First-principles data

Crystal  Symmetry  Functional  Theoretical E_g [eV]
LiHgPS4  I-4  r²SCANh  3.3